1. amorphous SiBCN with 8 at.% H (Si₂₈B₂₄N₅₄C₈H₁₀ model), reaction B-N + CH3OH → B-OCH3 + H-N of one molecule with one B-N bond, at one 1.43 Å bond picked as typical, with the attacked B bonded to 2 N and 1 C, and the leaving N to 2 B and 1 Si at angles of 107° and 120° to the bond, with the molecule beside it, before it reacts: r²SCAN+rVV10 (remark: the glass is a bond-switching model) B(attacked)–N(leaving) distance 1.43 angstrom, B(attacked)–O(molecule) distance 5.35 angstrom, r(O_mol···H_transferred) 0.98 angstrom, separation between the departing nitrogen and the hydrogen being transferred 7.02 angstrom